Computed values

DFT (LDA) run on C5H10N2O6 (P21), 8 GPa finished: calculated minimum direct band gap = 4.480 eV
DFT (r2SCAN) run on GaAsO4 (P21/c), at the lattice parameters of ScAsO4 finished: calculated energy band gap = 0.62 eV